Calculated properties

When U3AgRb2Se8 (Cm) is calculated with r2SCAN+rVV10, the net spin moment is 0.36 μ_B/atom. When Ir3MgLa5O16 (P-1) is calculated with r2SCAN, the energy above the ground-state hull is 0.0 meV per atom, the crystal binding energy relative to isolated atoms is 6.05 eV per atom, the calculated density is 8.05 g cm⁻³ and the cohesive energy including spin-orbit coupling is 5.94 eV per atom.